First-principles data

Task: estimate the PBEsol (partly with r2SCAN force constants) + T-matrix and Boltzmann transport result for the Ag_{C} defect in 4H-carborundum (space group P6_3mc, #186) (4H, hexagonal carbon site, +3 charge state, defect density 1e20 cm⁻³, electron-phonon scattering neglected) (remark: the same calculation in r2SCAN missed its lab check on dopants that give free carriers; from a small supercell, whose images affect the defect strongly).
Answer: average phonon-defect scattering rate at 2 THz due to the mass difference only 1.2 ns⁻¹, average phonon-defect scattering rate at 3 THz due to the mass difference only 9.8 ns⁻¹, average phonon-defect scattering rate at 4 THz due to the mass difference only 71 ns⁻¹, average phonon-defect scattering rate at 6 THz due to the mass difference only 260 ns⁻¹, average phonon-defect scattering rate at 8 THz due to the mass difference only 73 ns⁻¹ and average phonon-defect scattering rate at 12 THz due to the mass difference only 80 ns⁻¹

Task: estimate the HSE06 (partly with r2SCAN force constants) + T-matrix and Boltzmann transport result for the W_{Ga} defect in rhombohedral ZnInGaO4 (IGZO) (space group R3m, #160) (ordered structure, +3 charge state, defect concentration 1×10²⁰ cm⁻³, electron-phonon scattering neglected) (remark: the same calculation in r2SCAN missed its lab check on dopants that give free carriers; the real, disordered material conducts heat much less well).
Answer: average phonon-defect scattering rate at 0.5 THz due to the mass difference only 0.015 ns⁻¹, average phonon-defect scattering rate at 1 THz due to the mass difference only 0.26 ns⁻¹, average phonon-defect scattering rate at 1.5 THz due to the mass difference only 1.6 ns⁻¹, average phonon-defect scattering rate at 2 THz due to the mass difference only 6.6 ns⁻¹, average phonon-defect scattering rate at 3 THz due to the mass difference only 13 ns⁻¹ and average phonon-defect scattering rate at 4 THz due to the mass difference only 47 ns⁻¹

Task: estimate the r2SCAN + T-matrix and Boltzmann transport result for the K_{Al} defect in wurtzite aluminium nitride (space group P6_3mc, #186) (1×10²⁰ cm⁻³ of defects in the -2 charge state, neglecting phonon-carrier scattering) (remark: this method missed its lab check on dopants that give free carriers).
Answer: average phonon-defect scattering rate at 2 THz due to the mass difference only 0.024 ns⁻¹, average phonon-defect scattering rate at 3 THz due to the mass difference only 0.13 ns⁻¹, average phonon-defect scattering rate at 4 THz due to the mass difference only 0.49 ns⁻¹, average phonon-defect scattering rate at 6 THz due to the mass difference only 4.7 ns⁻¹, average phonon-defect scattering rate at 8 THz due to the mass difference only 20 ns⁻¹ and average phonon-defect scattering rate at 12 THz due to the mass difference only 17 ns⁻¹

Task: estimate the r2SCAN + T-matrix and Boltzmann transport result for the C_{Zn} defect in B4 zinc(II) oxide (charge state +2, off-center C, free-carrier scattering neglected, defect concentration 1×10²⁰ cm⁻³) (remark: this method missed its lab check on dopants that give free carriers; the longest shear waves are probably too slow; rough, as an atom is too loosely held to be harmonic).
Answer: average phonon-defect scattering rate at 0.5 THz due to the mass difference only 0.0080 ns⁻¹ and average phonon-defect scattering rate at 1 THz due to the mass difference only 0.11 ns⁻¹

Task: estimate the PBEsol (partly with r2SCAN force constants) + T-matrix and Boltzmann transport result for the P_{Ga} defect in beta-gallia (space group C2/m, #12) (Ga tetrahedral site, q = +2, defect density 1e20 cm⁻³, without phonon–carrier scattering) (remark: the same calculation in r2SCAN missed its lab check on dopants that give free carriers; the longest shear waves are probably too slow).
Answer: average phonon-defect scattering rate at 1 THz due to the mass difference only 0.027 ns⁻¹

Task: estimate the PBEsol (partly with r2SCAN force constants) + T-matrix and Boltzmann transport result for the Fe_{Ge} defect in zinc-blende Ge0.5Si0.5 (ordered cell, 1 × 10²⁰ defects per cm³, each with charge -1 and 1 unpaired spin, no phonon scattering by free carriers) (remark: the same calculation in r2SCAN missed its lab check on dopants that give free carriers; leaves out scattering by the defect's spin or reorientation; rough, as its electronic state depends on the k-points; the real, disordered material conducts heat much less well).
Answer: average phonon-defect scattering rate at 0.5 THz due to the mass difference only 0.00064 ns⁻¹, average phonon-defect scattering rate at 1 THz due to the mass difference only 0.011 ns⁻¹, average phonon-defect scattering rate at 1.5 THz due to the mass difference only 0.066 ns⁻¹, average phonon-defect scattering rate at 2 THz due to the mass difference only 0.33 ns⁻¹, average phonon-defect scattering rate at 3 THz due to the mass difference only 5.0 ns⁻¹ and average phonon-defect scattering rate at 4 THz due to the mass difference only 7.7 ns⁻¹

Q: What does HSE06 (partly with r2SCAN force constants) + T-matrix and Boltzmann transport give for a substitutional manganese atom in cubic diamond (C) (charge +1, 2 unpaired electrons, no free-carrier scattering, 1e20 defects/cm³) (remark: the same calculation in r2SCAN missed its lab check on dopants that give free carriers; leaves out scattering by the defect's spin or reorientation; from a small supercell, whose images affect the defect strongly)?
A: The average phonon-defect scattering rate at 4 THz due to the mass difference only is 0.64 ns⁻¹, the average phonon-defect scattering rate at 6 THz due to the mass difference only is 4.6 ns⁻¹, the average phonon-defect scattering rate at 8 THz due to the mass difference only is 27 ns⁻¹, the average phonon-defect scattering rate at 12 THz due to the mass difference only is 370 ns⁻¹, the average phonon-defect scattering rate at 16 THz due to the mass difference only is 97 ns⁻¹ and the average phonon-defect scattering rate at 24 THz due to the mass difference only is 73 ns⁻¹.